DFT results

| Compound | Symmetry | System | Functional | Result |
|---|---|---|---|---|
| KY3Zn4Te2 | R-3m | - | r2SCAN, from the Fermi surface | mean plasma frequency 2.22 eV |
| Cs3VO4 | Imm2 | - | r2SCAN+rVV10 | net moment 0.0 μB/atom |
| Li4Ca3C5O15 | C2 | - | r²SCAN | net moment 0.0 μB/atom |
| NaRb2As | Cmcm | - | HSE | calculated band gap 0.6 eV |
| FeSbS | P21/c | temperature: 300, grain: 50 | Boltzmann equation in PET-MAD (on a structure that the potential relaxed and DFT didn't) | mean lattice thermal conductivity at 300 K by the Boltzmann equation in a learned potential 17.60 W/(m K); lattice thermal conductivity in its best direction at 300 K by the Boltzmann equation in a learned potential 19.20 W/(m K); lattice thermal conductivity in its worst direction at 300 K by the Boltzmann equation in a learned potential 15.9 W/(m K); ratio of the best direction's lattice thermal conductivity to the worst's at 300 K by the Boltzmann equation in a learned potential 1.21; mean lattice thermal conductivity with one isotope of each element at 300 K by the Boltzmann equation in a learned potential 17.80 W/(m K); mean width of the phonons, as a share of their frequency, at 300 K by the Boltzmann equation in a learned potential 0.4 % |
| NaLiGa2S4 | I-4 | - | r2SCAN+rVV10 | density 2.90 g/cm³; cohesive energy 3.78 eV/atom |
| KRbTeSe2 | Cmc2_1 | - | r²SCAN | density 3.99 g/cm³; energy above competing phases -14 meV/atom; cohesive energy 2.77 eV/atom |
| SnCdPt | F-43m | - | r²SCAN | share of sunlight that a flat surface absorbs 26 %; plasmonic quality −ε1/ε2 at 633 nm 2.39; reflectance at 633 nm 81 %; transmittance of daylight through a film 10 nm thick 58 % |